Task: estimate the hybrid DFT (HSE06) result for Sr substituting for Na (site 1 of 2) in KNa2SbCl6 [R3] (1 in 8) (remark: doubtful: it includes the strain energy of another functional's geometry).
Answer: substitution energy -0.5 eV